[r2SCAN+U] BiCrO3 (C2/c): stiffness matrix element C44 = 83.5 GPa, stiffness matrix element C55 = 91.5 GPa, stiffness matrix element C66 = 81.5 GPa, stiffness matrix element C15 = 1.2 GPa, stiffness matrix element C25 = 17.2 GPa, stiffness matrix element C35 = 2.2 GPa
[r2SCAN+rVV10] MnTaS4 (C2/m): stiffness matrix element C44 = 31.8 GPa, stiffness matrix element C55 = 27.6 GPa, stiffness matrix element C66 = 18.9 GPa, stiffness matrix element C15 = -6.0 GPa, stiffness matrix element C25 = -6.6 GPa, stiffness matrix element C35 = -29.4 GPa
[r²SCAN] FeCo2 (C2/m, #12): stiffness matrix element C11 = 390 GPa, stiffness matrix element C12 = 79.4 GPa, stiffness matrix element C13 = 127 GPa, stiffness matrix element C22 = 375 GPa, stiffness matrix element C23 = 140 GPa, stiffness matrix element C33 = 328 GPa
[r²SCAN] EuNi5In (R-3m): stiffness matrix element C11 = 199 GPa, stiffness matrix element C12 = 108 GPa, stiffness matrix element C13 = 75.6 GPa, stiffness matrix element C33 = 232 GPa, stiffness matrix element C44 = 51.0 GPa, stiffness matrix element C14 = -3.0 GPa
[r²SCAN] YRuGa2 (Pnma, #62): stiffness matrix element C44 = 64.9 GPa, stiffness matrix element C55 = 16.6 GPa, stiffness matrix element C66 = 59.5 GPa
[r²SCAN] monoclinic BaCO3 (P21/m, #11): stiffness matrix element C46 = -4.6 GPa
[r²SCAN] Y4N2S3 (C2/m, #12): stiffness matrix element C46 = -6.7 GPa
[r²SCAN] VRh (Cmmm, #65): stiffness matrix element C11 = 363 GPa, stiffness matrix element C12 = 194 GPa, stiffness matrix element C13 = 133 GPa, stiffness matrix element C22 = 362 GPa, stiffness matrix element C23 = 129 GPa, stiffness matrix element C33 = 400 GPa